Tl2TiCl2F4 (C2/m) was studied in r²SCAN with spin–orbit coupling, where its valence-band spin-splitting energy equals 0.00 meV, its valence-band linear Rashba/Dresselhaus spin-splitting coefficient equals 0.00 eV Å, its conduction band spin-splitting energy equals 0.00 meV and its conduction-band spin-splitting coefficient α equals 0.00 eV Å.
Within DFT (r2SCAN), TiIr2Zn (Fm-3m) is found to have a 11 component of the elastic stiffness tensor in Voigt notation of 366 GPa, a 12 component of the elastic stiffness tensor in Voigt notation of 192 GPa and a 44 component of the elastic stiffness tensor in Voigt notation of 146 GPa.